DFT results

- Hf2YZn6 in P6/mmm: DFT (r2SCAN) ρλ product along the least favorable axis 18.6 ×10⁻¹⁶ Ω m²
- SrSc4Te6 in Cmcm: r2SCAN+rVV10 ρλ product along the least favorable axis 240 ×10⁻¹⁶ Ω m²
- Hf3Se in Cmcm: DFT (r2SCAN) ρλ product along the least favorable axis 30.4 ×10⁻¹⁶ Ω m²
- Y2RuPdAl4 in Amm2: DFT (r2SCAN) ρλ product along the least favorable axis 20.8 ×10⁻¹⁶ Ω m²
- MgP4Zr3 in P2/c: DFT (r2SCAN) ρλ product along the least favorable axis 23.4 ×10⁻¹⁶ Ω m²
- Zr2Fe3Ir in R-3m: DFT (r2SCAN) ρλ product along the least favorable axis 13.8 ×10⁻¹⁶ Ω m², spin polarization of the current 10 %
- CoMn2 in Imma: DFT (r2SCAN) ρλ product along the least favorable axis 48.3 ×10⁻¹⁶ Ω m², spin polarization of the current 10 %
- IrSe2 in C2/m: DFT (r2SCAN) ρλ product along the least favorable axis 94.1 ×10⁻¹⁶ Ω m²
- Hf4N8NbSc3 in R-3m: DFT (r2SCAN) ρλ product along the least favorable axis 13.6 ×10⁻¹⁶ Ω m²
- Al8Au5La2Si2 in Cmmm: DFT (r2SCAN) ρλ product along the least favorable axis 34.9 ×10⁻¹⁶ Ω m²
- Ba2Mg3Sn4Zn in P-4m2: DFT (r2SCAN) ρλ product along the least favorable axis 402 ×10⁻¹⁶ Ω m²
- AlIr2W in P4/mmm: DFT (r2SCAN) ρλ product along the least favorable axis 14.2 ×10⁻¹⁶ Ω m²
- IrNi2Sn in P4/mmm: DFT (r2SCAN) ρλ product along the least favorable axis 16.9 ×10⁻¹⁶ Ω m², spin polarization of the current 34 %
- Au2CuZn in I4/mmm: DFT (r2SCAN) ρλ product along the least favorable axis 7.85 ×10⁻¹⁶ Ω m²
- ordered YbIn1.5Ga0.5 in P3m1: DFT (r2SCAN) ρλ product along the least favorable axis 72.0 ×10⁻¹⁶ Ω m²
- Ag3ScZn4 in P4/mmm: DFT (r2SCAN) ρλ product along the least favorable axis 14.4 ×10⁻¹⁶ Ω m²